Computed values

Compound; System; Method; Calculated direct gap E_g,dir [eV]
intermetallic SrCaSn; (110) slab, about 11 Å thick, with Mg for the outermost Ca; HSE; 0.822